In₂MoO₆ [P4₂/mnm] / hybrid DFT (HSE06) / calculated min. direct gap 2.33 eV / calculated band gap in the presence of spin-orbit coupling 2.33 eV
Cs₃AuSn₄ [Pmmn] / hybrid DFT (HSE06) / calculated min. direct gap 1.23 eV / calculated band gap in the presence of spin-orbit coupling 1.02 eV
Ga₂TeSe₂ [I4₁md] / HSE06+D3 / calculated min. direct gap 2.63 eV / calculated band gap in the presence of spin-orbit coupling 2.22 eV / crystal density 5.21 g/cm3 / signed distance to the hull of all other phases (positive above) 5 meV per atom
MgCd3S4 [P-43m] / hybrid DFT (HSE06) / calculated min. direct gap 2.67 eV / calculated band gap in the presence of spin-orbit coupling 2.64 eV
BaCaSn [Pnma] / hybrid DFT (HSE06) / calculated min. direct gap 0.68 eV / calculated band gap in the presence of spin-orbit coupling 0.56 eV
GaAl₂P₃ [Cc] / hybrid DFT (HSE06) / calculated min. direct gap 2.61 eV
PbSb2O6-type CaSb₂O₆ / hybrid DFT (HSE06) / calculated min. direct gap 5.10 eV / calculated band gap in the presence of spin-orbit coupling 4.79 eV [expt.: band gap = 3.6 eV (layered structure)]
Sr₂FeSbO₆ [C2/m] / hybrid DFT (HSE06) / calculated min. direct gap 3.52 eV
SrZrGeO₅ [C2/c] / hybrid DFT (HSE06) / calculated min. direct gap 5.49 eV
MgHgO₂ [R-3m] / hybrid DFT (HSE06) / calculated min. direct gap 3.68 eV
TiP₂S₆ [Fdd2] / hybrid DFT (HSE06) / calculated min. direct gap 2.42 eV
ZrMoO₄ [I4₁/amd] / r2SCAN+U / calculated min. direct gap 3.18 eV
CuC3N3H4Br [P-1] / hybrid DFT (HSE06) / calculated min. direct gap 3.92 eV
CuBC₄N₄ [P-43m] / hybrid DFT (HSE06) / calculated min. direct gap 5.00 eV
Ga₂SbP [P-4m2] / hybrid DFT (HSE06) / calculated min. direct gap 0.86 eV
Ru₂HfSi [Fm-3m] / DFT (r2SCAN) / calculated min. direct gap 0.42 eV
Ba₃Fe₃Ge₂NbO₁₄ [P321] / hybrid DFT (HSE06) / calculated min. direct gap 4.26 eV / crystal density 5.03 g/cm3 / signed distance to the hull of all other phases (positive above) -6 meV per atom
In2TeSe4 [I4/m] / hybrid DFT (HSE06) / calculated min. direct gap 2.21 eV / calculated band gap in the presence of spin-orbit coupling 2.04 eV
Y2SiO5 [C2/c] / hybrid DFT (HSE06) / calculated min. direct gap 6.20 eV
Cs₂ZnTe₂ [Ibam] / hybrid DFT (HSE06) / calculated min. direct gap 3.10 eV / calculated band gap in the presence of spin-orbit coupling 2.83 eV
TmAgTe₂ [P-3m1] / hybrid DFT (HSE06) (remark: 4f levels left out) / calculated min. direct gap 1.92 eV / calculated band gap in the presence of spin-orbit coupling 0.94 eV
K₃YSi₂O₇ [P6₃/mcm] / hybrid DFT (HSE06) / calculated min. direct gap 5.33 eV
SrZrTeO₆ [P312] / hybrid DFT (HSE06) / calculated min. direct gap 4.64 eV
MgCdSi₂P₄ [I-4] / hybrid DFT (HSE06) / calculated min. direct gap 2.11 eV / calculated band gap in the presence of spin-orbit coupling 2.10 eV
Na₄CuTeO₆ [P2/c] / DFT (r2SCAN) / calculated min. direct gap 1.30 eV
Ge₆SiO₈ [F-43m] / hybrid DFT (HSE06) / calculated min. direct gap 3.64 eV
Ca4Al6O13 [I-43m] / HSEsol / calculated min. direct gap 5.57 eV / crystal density 2.64 g/cm3 / signed distance to the hull of all other phases (positive above) 61 meV per atom [expt.: density = 2.5 g/cm³ (sodalite type, single crystal, directly measured density)]
Ag₂MgSiSe₄ [I-42m] / hybrid DFT (HSE06) / calculated min. direct gap 1.86 eV / calculated band gap in the presence of spin-orbit coupling 1.78 eV
CdZnSn₂Sb₄ [I-4] / hybrid DFT (HSE06) / calculated min. direct gap 0.36 eV
NaZnP [P4/nmm] / hybrid DFT (HSE06) / calculated min. direct gap 1.77 eV
CuZn2AlSe4 [I-42m] / hybrid DFT (HSE06) / calculated min. direct gap 2.30 eV
MnSc2O4 [Fd-3m] / hybrid DFT (HSE06) / calculated min. direct gap 4.48 eV / crystal density 4.03 g/cm3 / signed distance to the hull of all other phases (positive above) 1 meV per atom